Calculated properties

With r²SCAN+rVV10, we obtain for rhombohedral Ba1 Sn19 Sr3 Zn4 (R3m, No. 160) a bulk elastic modulus of 46 GPa.